First-principles data

r2SCAN+rVV10 gives C7H7ClN2S in P-1, triclinic a hole mass (at 10° from [101]) of 8.0 m_e, a hole mass (at 25° from [110]) of 9.7 m_e and a hole mass (at 21° from [1−1−1]) of 13 m_e.
r²SCAN gives RhW4V5 in P4/mmm, tetragonal a colour CIELAB (L*) of 80, a colour CIELAB (a*) of 4, a colour CIELAB (b*) of 1 and a colour CIELAB (C*) of 5.
r²SCAN predicts that La2Au7Al12 in P-3 has a colour CIELAB (L*) of 82, a colour CIELAB (a*) of -1, a colour CIELAB (b*) of 2 and a colour CIELAB (C*) of 2.
r²SCAN predicts that Al2ZnSeS3 in P1, triclinic has a band centre from the valence band top (filled shells, S 3p) of -2.38 eV.
r2SCAN+rVV10 gives CsHI in Immm, orthorhombic a formation energy of -1.13 eV/atom.
r²SCAN gives Ti6Ge5 in Ibam, orthorhombic an interband ε2 (3 eV) of 14 and an interband ε2 (5 eV) of 14.
r²SCAN gives Li2SiOS2 in Cmc21 an electron effective mass of 0.90 m_e.
r2SCAN+U predicts that UTbCa2O6 in R3, rhombohedral has an electron effective mass of 6.80 m_e.